compound  space group  system  functional  result
WSnS2Se2  R3m  at 3 GPa  MS-B86bl  density of electronic states g(E) within roughly 0.2 eV on either side of the Fermi level 0.155 states/eV per atom
tetragonal intermetallic Zr3ScPt4Pd8  I4/mmm, no. 139  -  DFT-HSE06  density of electronic states g(E) within roughly 0.4 eV on either side of the Fermi level 0.114 states/eV per atom